{"formula": "bare TiN(100) vs. a-SiO₂, σ(OH) = 4.1 nm⁻²", "case": "initial uptake of Mo(C6H6)2 after the inhibitor acetic acid (100 Pa; a full layer wherever it stays), p_precursor = 10 Pa", "xc": "transition-state theory on rev-vdW-DF2//r2SCAN+rVV10 (no better than guessing on published processes)", "remark": "this method missed its lab check on sticking probabilities; first steps on ideal surfaces, not a film's selectivity; one patch of a glass that a learned potential made; the slab has a lower form; this approach missed its lab check on selectivity; uptake on SiO2 is rough; uptake on TiN(100) is rough", "log10 of the uptake rate on TiN(100) over that on SiO2 (150 °C)": -23.8}